DFT results

LiScPdSn in F-43m, No. 216, neutral Sc antisite on the Li site, supercell size: 32 atoms, reference: pure elements; TM (remark: doubtful: it includes the strain energy of another functional's geometry); defect formation energy 1.35 eV
YCo3Cu2 in P6/mmm, No. 191, neutral B interstitial defect, supercell size: 36 atoms, reference: pure elements; DFT-HSE06 (remark: doubtful: it includes the strain energy of another functional's geometry); defect formation energy 1.50 eV
Au3Ag5In4 in P3m1, neutral Ag-on-In antisite (site 2 of 4), 48-atom cell, from the pure elements; DFT-r2SCAN; defect formation energy -0.01 eV
paraelectric SbSI, neutral Cu interstitial defect, supercell size: 24 atoms, reference: pure elements; rVV10; defect formation energy 1.09 eV
rock-salt YSe in Fm-3m, neutral Y vacancy, 32-atom cell, Se-rich; PET-MAD-S 1.6 (machine-learned potential); defect formation energy -3.35 eV
Ga5AlN3P3 in Cm, No. 8, neutral missing P atom (site 1 of 3), supercell size: 36 atoms, reference: pure elements; PET-OMat-S (machine-learned potential); defect formation energy 2.25 eV
Sc3GaAl2N6 in P-3m1, No. 164, neutral Al antisite on the Ga site, supercell size: 48 atoms, reference: pure elements; SevenNet-0 (machine-learned potential); defect formation energy -2.32 eV
Ga4Al3As7 in P1, No. 1, neutral Al antisite on the Ga site (site 1 of 2), supercell size: 42 atoms, reference: pure elements; DFT-HSE06 (remark: doubtful: it includes the strain energy of another functional's geometry); defect formation energy -0.33 eV